{"formula": "ScSbO4", "sg": "P2/c", "case": "element: O", "xc": "r2SCAN-L", "derivative of the average ¹⁷O chemical shielding with respect to volume strain [ppm per %]": -5.54, "largest ¹⁷O CSA span [ppm]": 162}